Computed values

adsorbed AlH(CH3)2Cl → adsorbed Al(CH3)2Cl + adsorbed H on θ-CuAl2(101) with Al/Cu termination / r2SCAN+rVV10//rev-vdW-DF2 (remark: this method puts whole depositions too far uphill; a bond is so stretched that an adsorbate may be little more than its pieces) / reaction energy (each species adsorbed separately): -0.19 eV
pristine β-Si3N4(10-10), etch step F2(g) → 2 F (each on 1 Si), with the surface's N-Si and N-Si and N-Si parted (F2 breaking its F-F bond), computational cell spanning 1.32 nm² in the surface plane / rev-vdW-DF2//r2SCAN+rVV10 (remark: not checked against measurements) / reaction energy (from the separated reactants to the product): -10.92 eV
the reaction HCl* → Cl* + H* on Si-terminated NbSi2(10-12) precovered with 9.1 Cl per nm², 1.53 nm² cell / r2SCAN+rVV10//rev-vdW-DF2 (remark: not checked against measurements; the surface itself rearranges; the layer rearranges into a lower form than its reference; the layer rearranges into a higher form than its reference, and a lower one may exist; the layer has a lower arrangement that the search missed; the search may have missed a lower arrangement of the layer; may include a further rebuilding of the surface) / reaction energy (each species adsorbed separately): -1.37 eV
reaction Zr(cyclo[C(CH2)CHCHCHCH])* → Zr* + cyclo[C(CH2)CHCHCHCH]* on Si-terminated ZrSi2(021) (axes c < a < b) / RPBE//rev-vdW-DF2 (remark: this method puts whole depositions too far uphill) / reaction energy (each species adsorbed separately): 1.79 eV
the reaction HfH(Cp)* → HfH* + (Cp)* on Hf/N-terminated HfN(100) / RPBE//rev-vdW-DF2 (remark: this method puts whole depositions too far uphill) / reaction energy (each species adsorbed separately): 1.51 eV
otherwise bare Si(001) 2×1 surface whose outermost layer is Ge, reaction SbH* → Sb* + H* (decomposition of an adsorbed fragment; the group's H moves to a surface Ge atom that is bonded to its site) bridging neighbouring atoms of two dimers in one row (Ge and Ge), calculated in a cell of 2.36 square nanometers / r2SCAN+rVV10 (remark: not checked against measurements; a state with two lone dangling bonds may have a lower, spin-polarized form) / reaction energy: -0.23 eV
the reaction Al(CH3)2I* → Al(CH3)2* + I* on Al/Cu-terminated η2-CuAl(001) (axes b < c < a) / RPBE//rev-vdW-DF2 (remark: this method puts whole depositions too far uphill) / reaction energy (each species adsorbed separately): 0.06 eV
hydroxylated α-Al2O3(0001) with 15.3 bridging OH/nm², reaction O-AlMe(OiPr)* + O3 → O-Al(OiPr)(CH2-OOOH)* (oxidant's insertion; following O-H* + AlMe2(OiPr) → O-AlMe(OiPr)* + CH4; the grafted Al is bonded to one O and one OH of the surface), cell cross-section 1.37 nm² parallel to the surface / HSE06-D3(BJ)//r2SCAN+rVV10 (remark: not checked against measurements; other bonds change too) / reaction energy (from the separated reactants to the product): -4.95 eV
borosilicate glass (BSG) with 4 B atoms per 15 Si atoms (Si30B8O72 cell), reaction Si-O + H2 → Si-H + H-O of one molecule with one Si-O bond, mean value for 3 representative bonds / rev-vdW-DF2 on r2SCAN+rVV10 geometries (remark: the same calculation in r2SCAN+rVV10 missed its lab check on reaction energies; the glass is a bond-switching model) / reaction energy (from the free gas and the empty glass, negative if favourable): 1.36 eV
dissociation of adsorbed SiF3N(CH3)2 into adsorbed SiF2N(CH3)2 and F on the Si/Ti-terminated Ti5Si3(0001) surface / optB88-vdW//rev-vdW-DF2 (remark: not checked against measurements; the program warned about an electronic state) / reaction energy (each species adsorbed separately): -1.44 eV
the reaction HI* → H* + I* on Si-terminated MnP-type RhSi(011) (axes b < a < c) precovered with 8.8 I per nm², 1.58 nm² cell / rev-vdW-DF2 (remark: not checked against measurements; the layer rearranges into a higher form than its reference, and a lower one may exist) / reaction energy (each species adsorbed separately): 0.01 eV
reaction Ru(acac)* → Ru* + acac* on Al/Ru-terminated RuAl(110), acac: acetylacetonate / rev-vdW-DF2 (remark: this method puts whole depositions too far uphill) / reaction energy (each species adsorbed separately): -0.04 eV
fluorinated rutile TiO2(110), with 5.2 terminal F and 5.2 bridging F per nm², etch step *TiF + *O + HF(g) + H2O(g) → *TiF-F + *O-H + H2O(g) (HF splitting its H-F bond over TiF and O, with H2O as the proton's relay), 1.15 nm² cell / rev-vdW-DF2//r2SCAN+rVV10 (remark: not checked against measurements; an adsorbed atom ends beneath the surface; other bonds change too; sensitive to the slab's thickness; the surface is metastable, as it has a lower form) / reaction energy (from the separated reactants to the separated products, at the best site found): 0.07 eV
Ta(110) at a terrace loading of 3.3 F/nm², etch step *TaOF + *F → TaOF2(g) (the Ta is an adatom, and takes F from the terrace), simulation cell with a 1.23 nm² cross-section parallel to the surface / r2SCAN+rVV10 (remark: not checked against measurements) / reaction energy (to the adsorbed product in its lowest form found): 0.35 eV
the reaction CoCl* → Co* + Cl* on Co/Si-terminated CoSi2(110) / RPBE//rev-vdW-DF2 (remark: this method puts whole depositions too far uphill) / reaction energy (each species adsorbed separately): -0.55 eV
hydrogenated amorphous Si network (H12Si108) in which 10% of the atoms are H, reaction Si-Si + HCl → Si-Cl + H-Si of one molecule with one Si-Si bond, one site selected for a low TS, d(Si–Si) = 2.29 Å, neighbors: 4 Si (attacked atom), 4 Si (leaving atom), angles to the bond at the leaving atom = 62°, 111°, 138° / r2SCAN on r2SCAN+rVV10 geometries (remark: the same calculation in r2SCAN+rVV10 missed its lab check on reaction energies; a learned potential made the glass; other bonds change too; some cells of the glass have a lower form; the attacked bond doesn't fully break) / reaction energy (from the free gas and the empty glass, negative if favourable): -0.62 eV
HfSi(210) surface reaction SiFI2* → SiFI* + I* (Si-terminated slab, cell edges b < c < a) / rev-vdW-DF2 (remark: not checked against measurements) / reaction energy (each species adsorbed separately): 0.05 eV
SiH2SiH2SiH2* dissociation to SiH2SiH2* + SiH2* on Mo5Si3(110)-Si / r2SCAN+rVV10//rev-vdW-DF2 (remark: not checked against measurements) / reaction energy (each species adsorbed separately): 0.21 eV
reaction Ir(EtCp)(cod)* + O* → Ir(cyclo[C(CHCH3)CHCHCHCH])(cod)* + OH* on Ir(211), cod: 1,5-cyclooctadiene / r2SCAN+rVV10//rev-vdW-DF2 (remark: this method puts whole depositions too far uphill; an adsorbate's ring lies on the surface, and has nearly left its metal) / reaction energy (each species adsorbed separately): -0.85 eV
dissociation step Si2H6(ad) → 2 SiH3(ad) on Ru(0001) initially covered with 1.9 × 10¹⁴ acac per cm², 1.59 nm² cell, acac: acetylacetonate / rev-vdW-DF2 (remark: not checked against measurements; an adsorbate has partly split; it may split as it lands; a bond is so stretched that an adsorbate may be little more than its pieces) / reaction energy (each species adsorbed separately): -0.13 eV
step SiH2OH* → SiH2* + OH* on the tetragonal polymorph of MoSi2, (110) facet, Mo/Si-terminated / r2SCAN+rVV10//rev-vdW-DF2 (remark: not checked against measurements) / reaction energy (each species adsorbed separately): -0.15 eV
transfer of the cyclo-C(CHCH3)CHCHCHCH ligand from the Rh adatom of Rh(cyclo-C(CHCH3)CHCHCHCH)* to the Rh(100) surface / RPBE//rev-vdW-DF2 (remark: this method puts whole depositions too far uphill; an adsorbate's ring lies on the surface, and has nearly left its metal) / reaction energy (each species adsorbed separately): -0.12 eV
Al(N(CH3)2)2Cl* → Al(N(CH3)2)Cl* + N(CH3)2* on the Al-terminated Ni2Al3(10-11) surface / r2SCAN+rVV10//rev-vdW-DF2 (remark: this method puts whole depositions too far uphill) / reaction energy (each species adsorbed separately): 0.20 eV
ScF3(100) at its fivefold site, ligand transfer F* + Sn(acac)2 → acac* + SnF(acac), which hands acac to a top Sc atom (originally bonded to 5 F), 1.62 nm² cell / ωB97M-V//r2SCAN+rVV10 (remark: not checked against measurements; the product has a lower form) / reaction energy (from the separated reactants to the separated products): 0.21 eV / desorption energy of the gaseous product: 2.14 eV